DFT results

crystal, space group, system, theory, remark, energy of formation [eV/atom], observed
MoN2Ti, "P-6m2, No. 187", -, PBEsol, -, -1.2, -
Al6As7Ga2P, "Cm, No. 8", -, PBE, -, -0.5, -
GeBiSbTe4, Pm, "sheet, 1 layer", rev-vdW-DF2, -, -0.1, -
RuCoGeSi, P21, -, PBEsol, -, -0.4, -
Cd3Hg3S3Se2Te, "P31m, No. 157", -, r2SCAN, -, -0.5, -
AlZr, "P-6m2, No. 187", -, vdW-DF, doubtful: it includes the strain energy of another functional's geometry, -0.2, AlZr (Cmcm): formation enthalpy -85 kJ/mol
O7Sc2SiTi, "Cm, No. 8", -, PBE, doubtful: it includes the strain energy of another functional's geometry, -3.2, -
Al4Ni3, "C2/m, No. 12", -, PBEsol, -, -0.4, -
Al6Ga2S3Se3Te2, "P3m1, No. 156", -, PBE+D3(BJ), -, -0.6, -
NbSe4W, "Cm, No. 8", -, r2SCAN+D3(BJ), -, -0.8, -
AlAuSe2, "Pmn21, No. 31", -, PBE+D3, doubtful: it includes the strain energy of another functional's geometry, -0.4, -
CSiW2, "P-6m2, No. 187", -, PBE, doubtful: it includes the strain energy of another functional's geometry, 0.0, -
NbO10Ta2V, "Pm, No. 6", -, PBEsol, -, -2.6, -
CGeSi4, "Imm2, No. 44", -, PBEsol, -, 0.3, -
Bi2BrCl5, -, 2D form, PET-MAD-S 1.6+D3(BJ) (machine-learned potential), -, -1.1, -
Hf2N3Ti, "Immm, No. 71", -, PBE, -, -1.7, -
vacancy-ordered double perovskite Rb2PtCl6, Fm-3m, -, PBEsol, -, -1.3, formation enthalpy -1245.6 kJ/mol (298 K)
In2SeS, R3m, -, LDA, doubtful: it includes the strain energy of another functional's geometry, -0.5, -
PtSi2Ti, "Pmn21, No. 31", -, PBEsol, doubtful: it includes the strain energy of another functional's geometry, -0.6, -
Ge3SSe3Sn, "R3m, No. 160", -, r2SCAN+rVV10, doubtful: it includes the strain energy of another functional's geometry, -0.3, -
Cs2Pd3Se4, Fmmm, -, LDA, -, -0.8, -
Bi4GeSnTe8, "Cm, No. 8", -, PBEsol+D3(BJ), doubtful: it includes the strain energy of another functional's geometry, -0.2, -
Ga2SeTe3Tl2, "Pma2, No. 28", -, PBEsol, -, -0.4, -
Ga4InP2Sb3, "Imm2, No. 44", -, r2SCAN, -, -0.3, -
HfO8Ti3, "Immm, No. 71", -, PBEsol, -, -3.2, -
ScAlNb2O8, C222, -, PBEsol, -, -3.0, -
AlGa3In2N6, "P31m, No. 157", -, WC, -, -0.7, -
As4BrCl3Mg8, "R-3m, No. 166", -, PBE, -, -0.9, -
Si4TaTi, "Amm2, No. 38", -, r2SCAN+SOC, doubtful: it includes the strain energy of another functional's geometry, -0.4, -
HfSe4Ti, "P-3m1, No. 164", -, LAK, doubtful: it includes the strain energy of another functional's geometry, -1.3, -
CuNa5Sb2, "R-3m, No. 166", -, SevenNet-0 (machine-learned potential), -, -0.4, -
NiCu, P4/nmm, -, MACE-MPA-0 (machine-learned potential), -, 0.0, -